r2SCAN+rVV10 predicts that the rhenium aluminum silicide ReAlSi (C2/m, #12) has a formation enthalpy of -0.49 eV atom⁻¹.